Calculated properties

CsAgO (I4/mmm) by GGA-PBEsol => formation energy -0.8 eV/atom
BaIn₆Ga₂ (P4/mmm) by rev-vdW-DF2 (remark: doubtful: it includes the strain energy of another functional's geometry) => formation energy -0.2 eV/atom